Simulation summary

crystal	space group	system	functional	remark	result
Si(100)-(2×1), with one H on each dimer atom	-	etch step (*O)(*Si)(*SiH)SiF + HF(g) + H2O(g) → (*O)(*SiH)SiF2 + *SiH + H2O(g) (HF breaking the Si-Si back bond, with H2O as the proton's relay; O inserted in one of its back bonds), 1.18 nm² cell	r2SCAN+rVV10	its k-points omit Γ, so the gap may be too wide	slab valence band maximum (VBM) including surface states, relative to vacuum, before reaction -5.55 eV; LUMO level of the slab before the etch step (E_vac = 0) -3.70 eV; highest occupied energy level of the slab relative to vacuum after the reaction step and removal of any gaseous product -5.65 eV; E_LUMO of the reacted slab (E_vac = 0, any gas product removed) -3.76 eV
gas-phase reaction TeH(iPr) → TeH + iPr	-	-	PBE0-D3(BJ)	-	d_reactant(Te-C), leaving ligand 2.171 Å; total bond order to the leaving ligand (Wiberg-Mayer analysis) 0.95; relaxed stretching force constant of the bond being broken 186 N/m; total Bader charge of the departing ligand in the reactant complex -0.13 e; ΔE_elec for dissociation into unrelaxed fragments 262 kJ/mol
titanium monosilicide (TiSi)	Pnma, orthorhombic	migration of the nitrogen interstitial	r2SCAN+rVV10 on rescaled r2SCAN geometries	not checked against measurements	migration energy E_m along [010] excluding zero-point energy 1.01 eV; ZPE-corrected migration barrier in the [010] direction (ZPE from r2SCAN) 1.01 eV
breaking of the Ge-O bond in a cluster model of GeO₂, Ge(OH)F₂-OGe(OH)₃, by HF with H₃O⁺ participation in the aqueous phase	-	extra explicit H2O: 3, etchant: 1 mol/L, preassociated, mechanism: associative	ωB97M-V/SMD//B3LYP-D4	this method missed its lab check	gas-phase electronic energy component of the Gibbs free energy of activation at 25 °C 57.9 kJ/mol; continuum solvation term of the activation Gibbs energy ΔG‡ at 25 °C -19.1 kJ/mol; ZPE contribution to ΔG‡ at 25 °C 2.0 kJ/mol; thermal enthalpy contribution to the Gibbs free energy of activation at 25 °C -3.1 kJ/mol; entropic component of the activation free energy (−TΔS, 25 °C) 5.0 kJ/mol
amorphous gallium-zinc oxide (5:1 Ga:Zn)	-	hydroxyl's O at interstitial H (charge +1)	HSE06 ΔSCF on r2SCAN geometries	a learned potential made the glass; some sites include a lasting rearrangement of the glass	1σ width of the O 1s core-level shift (CLS) distribution for 8 sites 0.32 eV
the reaction CH3CH* + O* → CH3C* + OH* on Ru(10-11)	-	-	optB88-vdW//rev-vdW-DF2	the same calculation in rev-vdW-DF2 missed its lab check	E_TS − E_IS, with the reactants adsorbed separately as the initial state 1.00 eV
gas-phase dissociation InBr3(py)⁺ → InBr2(py)⁺ + Br	-	py: pyridine	ωB97M-V//ωB97X-D3(BJ)	not checked against measurements	dissociation energy D_0 0.70 eV
low-density a-InGaZnO₄ (ρ = 4.75 g/cm³)	-	O atom (neighbours Ga at 1.90 Å (which has 4 O), In at 2.08 Å (5 O), In at 2.09 Å (4 O); 3.0 Å from the defect) at an O vacancy (charge +1; the missing O was bonded to 1 In and 2 Ga; nearest metals In at 1.7 Å, Ga at 1.8 Å, Ga at 2.3 Å, Ga at 3.2 Å and Ga at 3.6 Å)	r2SCAN meta-GGA	a learned potential made the glass; this form is never the stable one in HSE06	s-channel spin population in the atom's projector augmented-wave sphere 0.010 electrons; atomic p spin population (PAW sphere) 0.048 electrons
gas-phase reaction Si(CH3)3(N(CH3)2) + cyclo[NHSiH2NHSiH2] → Si(CH3)3(cyclo[NSiH2NHSiH2]) + HN(CH3)2	-	second reactant: a molecular model of a silazane ring of two Si; surface modeled: silicon nitride	transition-state theory with Eckart tunneling on PBE0-D3(BJ)//ωB97X-D3(BJ)	not checked against measurements; a structure keeps a stray imaginary mode	decadic logarithm of the reaction rate constant in cm³ per molecule per second at 100 °C in the high-pressure limit -30.3; decadic logarithm of the reaction rate constant in cm³ per molecule per second at 200 °C in the high-pressure limit -27.3; decadic logarithm of the reaction rate constant in cm³ per molecule per second at 300 °C in the high-pressure limit -25.3; decadic logarithm of the reaction rate constant in cm³ per molecule per second at 400 °C in the high-pressure limit -23.9
one Sb atom on free-standing graphene with a six-atom hole (one ring) whose 6 rim atoms each carry one H	-	where it lands, in a periodic sheet of 72 atoms	r2SCAN+rVV10	-	Φ (atom side) 4.21 eV
Mo	Im-3m	Bi on Mo's site at the 1/2⟨111⟩ edge dislocation, Burgers vector 1/2⟨111⟩, line along ⟨112⟩, glide plane (110), one defect per 7.7 Å of line	RPBE on PBEsol geometries	the same calculation in r2SCAN missed its lab check in other metals	E_b to the dislocation, positive if attractive 1.79 eV
polar orthorhombic HfO₂ (space group 29) with cation-site Ca at 6.25% and compensating O vacancies on 3.12% of the O sublattice	-	(111)-oriented film, ε = 0% (biaxial), one Hf₃₀Ca₂O₆₂ special quasirandom structure, monodomain, x1 along the long cell axis, x3 along P referenced to fluorite	r2SCAN meta-GGA	not checked against measurements	stiffness tensor element c11 353 GPa; stiffness tensor element c22 379 GPa; stiffness tensor element c33 385 GPa; stiffness tensor element c23 127 GPa; stiffness tensor element c13 109 GPa; stiffness tensor element c12 138 GPa
bare tungsten(110)	-	reaction C6H18NSi2* + H2O → SiMe3(NHSiMe3) + OH* at a full inhibitor layer of hexamethyldisilazane (bound by SiMe3(NHSiMe3) → Si2C6H18N* + ½ H2; 2.0 per nm²), 1.48 nm² surface unit cell, gas-phase pressure of 10 Pa	transition-state theory on rev-vdW-DF2//r2SCAN+rVV10	r2SCAN+rVV10 missed its lab check on layers' densities and losses; a higher saddle may lie on the way; includes a rearrangement of the surface; some of the layer's molecules broke further as it was packed; the loss may only thin the layer	log10(r_net / s⁻¹) per site at 150 °C, competing reactions neglected 0.3; log10(r_net / s⁻¹) per site at 250 °C, competing reactions neglected 0.8; log10(r_net / s⁻¹) per site at 350 °C, competing reactions neglected 1.2; log10(r_net / s⁻¹) per site at 450 °C, competing reactions neglected 1.5
dissociation of gaseous SiO(OH)₂ into SiO(OH) and OH	-	-	PBE0-D3(BJ)//ωB97X-D3(BJ)	not checked against measurements	bond strength (BDE, 0 K) 5.20 eV
amorphous In-Ga-Zn oxide (In:Ga:Zn = 2:2:1)	-	O atom (bonded to 2 In and 1 Ga; 3.76 Å from the defect) at interstitial H (charge -1; as H on metal; nearest metals Ga at 1.8 Å, Zn at 1.9 Å, In at 2.0 Å, Ga at 3.3 Å and Zn at 3.7 Å)	r2SCAN meta-GGA	not checked against measurements; a learned potential made the glass; usually not the lowest form at this charge; without the cell's charged background, about 0.2 eV higher per unit of positive charge; with the core hole its sign may differ	O 1s binding energy shift in the initial-state approximation, relative to the O mean in the pristine film 0.27 eV; initial-state oxygen 1s core-electron binding energy minus that of the same atom without the defect -0.01 eV
gallium oxide (Ga₂O₃)	C2/m, monoclinic	isostructural with β-Ga2O3, a > c > b, 104° between a and c, shear plane (100), shear direction [001], remaining stresses relaxed	r2SCAN meta-GGA	this method missed its lab check	theoretical strength in shear τ_th (first local maximum of the Cauchy stress) 16.4 GPa; ratio of ideal shear strength to shear modulus 0.193